{"compound": "cubic indium sesquioxide", "system": "magnesium–magnesium defect pair (Mg_In–Mg_In), charge -1, spin 1/2, on the In site with 6 O at a mean 2.18 Å and the In site with 6 O at a mean 2.19 Å, about C1 symmetry, nucleus: In with 5 O at 2.11 to 2.20 Å, 2.56 Å from the atom with the most spin", "method": "HSE06", "remark": "this charge is never the stable one; the isotropic part lacks core polarization", "¹¹⁵In HFC tensor principal value closest to zero [MHz]": -219, "¹¹⁵In A-tensor principal component (middle in magnitude) [MHz]": -224, "largest-magnitude principal component of the indium-115 hyperfine interaction [MHz]": -225}